scalar-relativistic r²SCAN gives the isolated neutral Mn–Cu diatomic system (lowest electronic state found, spin-unrestricted) a twice the total spin projection (2S_z) at 0.25 Å of 2, a twice the total spin projection (2S_z) at 0.3 Å of 2, a twice the total spin projection (2S_z) at 0.35 Å of 2, a twice the total spin projection (2S_z) at 0.4 Å of 2, a twice the total spin projection (2S_z) at 0.45 Å of 2 and a twice the total spin projection (2S_z) at 0.6 Å of 2.
r²SCAN ΔSCF predicts that an N atom (bonded to 6 Ta at 2.15 to 2.28 Å; 4.4 Å into the electrode from the electrode's outer plane) in a stack of amorphous HfO2 film with TaN(001) top and bottom electrodes and 4.8 × 10¹⁴ cm⁻² of extra oxygen (remark: atoms' shifts narrowly missed their lab check; one small model of the interface; the stack has a lower, rebuilt form) has a Fermi-level-referenced N 1s binding energy (calibrated with one measured line) of 397.98 eV and a ΔEB(N 1s) relative to the mean line inside the electrode of -0.04 eV.
r²SCAN+rVV10 gives P21/c HfO2 with 6.25% of the cations replaced by Al, charge-balanced by O vacancies at 1.56% site concentration (clamped to the polar phase's (111) plane at -1% biaxial strain, in its own lowest orientation, one quasi-random Hf30Al2O63 cell) (remark: not checked against measurements; the monoclinic phase is strongly distorted) an energy above the polar Pca2_1 film of 1.4 meV per formula unit.
HSE06 hybrid DFT gives layer-ordered wurtzite GaN with Sc on 41.7% of cation sites, filling one basal plane after the next adjacent one (stress-free, Ga28Sc20N48 cell, single domain) (remark: not checked against measurements) an elastic modulus C11 of 284 GPa, an elastic modulus C12 of 122 GPa, an elastic modulus C13 of 116 GPa, an elastic modulus C33 of 267 GPa and an elastic modulus C44 of 66 GPa.
rev-vdW-DF2 predicts that SiH2F2 adsorbed on Si-terminated IrSi(011) (axes b < a < c) (remark: some starts fell apart, so it may be short-lived) has a ΔZPVE on adsorption of 0.01 eV, a net adsorbate charge (Bader partitioning of the electron density) of -0.05 e, a ΔΦ_ads at an area of 1.57 nm² per adsorbate of 0.26 eV and a wavenumber of the stiffest harmonic adsorbate mode of 2211 cm-1.
ωB97X-D3(BJ) gives gaseous GeCl3(OH)⁺ (doublet, cation of: trichloro(hydroxy)germane) a zero point energy (ZPE) of 0.491 eV, a lowest harmonic vibrational frequency of 96 cm-1 and a highest harmonic frequency ω_max of 3821 cm-1.
r²SCAN-D4//ωB97X-D3(BJ) gives the ionizing collision of an electron with a free MoO(OH)2 molecule producing Mo(OH)2 + O⁺ + 2e (remark: not checked against measurements; a ground state's spin is unsure) a thermochemical threshold Eth(0 K) of 20.52 eV.
LC-ωPBE-D3(BJ)/SMD//B3LYP-D4 predicts that the aqueous cleavage of the Si-O bond of SiF-O at a corner of the cage Si4O6, whose other corners bear H (a cluster model of SiO2) by acid hydrolysis with H3O⁺ (3 further explicit waters, etchant at 1 mol/L, an alternative to the lowest path found, associative path) (remark: this method missed its lab check; probably too high, as the hydronium must stay beside the bond) has a maximum Gibbs energy rise from the reactants or any minimum to a later transition state at 25 °C of 61.3 kJ/mol.
HSE06 + one-dimensional multiphonon theory gives Sb on Al's site in alpha-Al2O3 in R-3c (net spin 1 μB at charge -3 and 0 μB at charge -4, in a metastable form at charge -3) (remark: one charge is never the lowest (negative U); an unsure charge correction; the carrier changes its orbital on the way; the repulsion is overstated; depends on where the coupling is taken; such values missed their lab check badly, and real capture can be far faster) a direct multiphonon electron capture cross-section at room temperature, charge state -3 of 2.7e-23 cm², a direct multiphonon electron capture cross-section at 450 K, charge state -3 of 2.3e-22 cm², an electron capture coefficient Cn at room temperature by direct multiphonon capture, initial charge state -3 of 5e-16 cm³/s and an activation energy of the electron capture cross-section near 300 K, charge state -3 of 0.15 eV.
ωB97X-D3(BJ) gives gaseous SnH2Cl⁺ (singlet, cation of: chlorodihydridotin) a center–ligand internuclear distance R(Sn–H) of 1.675 Å, a R_Sn–Cl of 2.226 Å, a Cl–Sn–H angle of 115 ° and a H–Sn–H angle of 130 °.
LAK on r²SCAN geometries predicts that an O atom (bonded to 1 In, 1 Ga and 1 Zn; 2.67 Å from the defect) at an O vacancy holding one H (charge +1; as H on metal; the missing O was bonded to 3 In and 1 Zn; nearest metals In at 2.1 Å, In at 2.3 Å, In at 2.4 Å, Zn at 2.4 Å and Zn at 3.0 Å) in amorphous InGaZnO4 (remark: such values missed their lab check; a learned potential made the glass) has a ¹⁷O quadrupolar coupling constant C_Q of 3.09 MHz.
r²SCAN with HSE06 band edges + a hydrogenic model with r²SCAN's band mass gives a Mg interstitial defect (Mg_{i}) in diamond cubic elemental silicon (remark: a lower state may be missing) a double donor level (2+/+) above Ev of 1.03 eV, a double donor level (2+/+) below Ec of 0.11 eV, a donor level (+/0) above Ev of 1.11 eV and a donor ionization energy (+/0) of 0.03 eV. Experimentally, Si (Fd-3m) has a defect level below the conduction band of 108 meV (single crystal, for Mg, interstitial double donor, neutral Mg0 (0/+), optical absorption), a defect level below the conduction band of 256 meV (for Mg, interstitial singly ionized Mg+, double donor, approximate ionisation limit, photoconductivity spectroscopy), a defect level below the conduction band of 0.1075 eV (for Mg, donor, interstitial Mg(0)) and a defect level below the conduction band of 0.2565 eV (for Mg, donor, interstitial Mg(+)).
ωB97M-V/SMD//B3LYP-D4 predicts that the second transition state in the aqueous cleavage of the Si-O bond of Si(OSiH3)F2-OSiH3 (a cluster model of SiO2) by acetic acid (3 further explicit waters, etchant at 1 mol/L, associative path; at this point: Si-O breaks and 2 H transfers) has a Si-O WBO (bond to leaving group) of 0.21, an IAO charge on the central Si atom of 2.02 e and an IAO charge on the leaving O of -0.87 e.
HSE06 (partly with r²SCAN force constants) + T-matrix and Boltzmann transport gives C substituting for O (C_{O}) in MgO (magnesium monoxide) in Fm-3m (charge +4, C relaxed off the site, like an interstitial beside a vacancy, no free-carrier scattering, 1e20 defects/cm³) (remark: the same calculation in r2SCAN missed its lab check on dopants that give free carriers; the defect's scattering is probably a little low) a suppression of the phonon thermal conductivity at room temperature of 40 % and a thermal resistivity increment ΔW (300 K) of 12 m K/kW.
ωB97X-D3(BJ) gives the Ta(C2H5)I4···Zn(C2H5)I product complex formed by gas-phase ligand exchange between TaI5 and Zn(C2H5)2 (singlet) an entropy relative to the separated reactants at 298 K and 1 bar of -172.4 J/(mol K), a d(Ta–H) of the additional bond between the reactants of 2.48 Å, a Mayer bond order (MBO) of the additional Ta–H bond linking the reactants of 0.12, a d(I–Zn) of the shorter extra bond linking the two reactants of 2.69 Å, a Mayer bond order of the shorter additional I-Zn bond between the two reactants of 0.42 and an I–Zn bond length for the longer additional bond between the two reactants of 2.71 Å.
r²SCAN+rVV10 gives the band of the umbrella of CH3 bonded to Si (mixed with the rock of CH3 bonded to N; 2 modes per cell) at the reacting site before the step O-H* + O-SiMe2(NMe2)* → (O)2SiMe2* + HNMe2 (earlier: SiMe2(NMe2)2 binds at O-H and loses NMe2 as HNMe2) on amorphous SiO2 with 4.1 OH/nm² (1.5 nm² cell) (remark: such values missed their lab check in r2SCAN+rVV10; one small patch, and a learned potential made the glass) an intensity-weighted mean harmonic frequency of 1281 cm-1 and a harmonic freq. (deuterated, H → D) of 1018 cm-1.